DFT results

When Ni substituting for Co in Sr2CoTeO6 [P21/c] (1 in 4) is calculated with HISS, the computed largest gap near E_F is 4.226 eV, the computed E_LUMO − E_HOMO is 4.226 eV, the M_tot per cell is 11 μB and the highest spin moment of any atom is 2.722 μB.
We ran DFT-HSE06 on NaSi3Ge3 [Cmc2_1] and found that its ΔH_f is 0.1 eV per atom.
When Al substituting for Ga (14-fold site) in YRuGa3 [Pm-3m] (1 in 18) is calculated with DFT-PBEsol, the ΔE_sub is 0.3 eV.
We ran mBEEF on Ba2MgIrO6 [Fm-3m] (remark: not the ground state) and found that its density of states N(E) averaged over approximately E_F ± 0.4 eV is 0.246 states/eV per atom, its spin polarization ratio near the Fermi energy is 56.19 % and its highest spin moment of any atom is 1.450 μB.
We ran DFT-PBEsol on the (0001) surface of LaLuO3 [R-3] (thickness t = 10.2 Å) and found that its surface energy σ is 1.0 J m-2.
When Ti5Nb2 [C2/c] is calculated with DFT-r2SCAN, the separation of the closest pair of atoms is 2.762 Å.
We ran DFT-PBEsol on the (0001) surface of alpha-Co [P6_3/mmc] (thickness t = 13.9 Å) and found that its density of states N(E) averaged over approximately E_F ± 0.2 eV is 0.870 states/eV per atom, its spin polarization ratio near the Fermi energy is -63.56 %, its highest spin moment of any atom is 1.671 μB, its magnetocrystalline anisotropy energy (MAE, easy axis positive) is 0.021 meV per atom and its m_L (most magnetic element) is 0.071 μB.
We ran DFT-PBEsol on W6PtAl [Pm-3] and found that its atomic volume is 15 Å^3/atom.
When a Cu_Ti center in A15 Ti3Au (substituted fraction x = 1/24) is calculated with AM05, the density of states N(E) averaged over approximately E_F ± 0.4 eV is 1.126 states/eV per atom.
We ran DFT-PBEsol on the (110) surface of Zr3Pd5 [P4/mmm] (thickness t = 9.7 Å) and found that its density of states N(E) averaged over approximately E_F ± 0.2 eV is 0.662 states/eV per atom.
When a Mn_W center in WAl5 [P6_322] (substituted fraction x = 1/6) is calculated with DFT-PBEsol, the density of states N(E) averaged over approximately E_F ± 0.4 eV is 0.221 states/eV per atom.
We ran r2SCAN+D3(BJ) on a sheet of W3Mo2S5Se5 [Cm] (1L nanosheet) and found that its mean nearest-neighbour (NN) spacing is 2.440 Å, its thickness between the outermost atoms is 3.438 Å, its cell parameter a is 3.237 Å and its b is 27.98 Å.
We ran AM05 on a Tl_In center in Ag2InBSe4 [I-4] (substituted fraction x = 1/4) (remark: doubtful: it includes the strain energy of another functional's geometry) and found that its ΔE_sub is 0.9 eV.
When ScFe4Si2 [P4_2/mnm] is calculated with HISS, the density of states N(E) averaged over approximately E_F ± 0.4 eV is 0.353 states/eV per atom, the spin polarization ratio near the Fermi energy is -16.82 % and the highest spin moment of any atom is 2.850 μB.
When the (100) surface of LaRuNiGa2 [P4/nmm] (thickness t = 8.7 Å) is calculated with r2SCAN+rVV10 (remark: doubtful), the density of states N(E) averaged over approximately E_F ± 0.2 eV is 0.525 states/eV per atom.
When PdBiTe [P213] is calculated with DFT-r2SCAN, the atomic volume is 25 Å^3/atom.